Computed values

Calculations on a (100) slab of SiSn (space group Imm2) (H-terminated 8.4 Å slab) with r²SCAN yield an ionisation energy of 4.68 eV.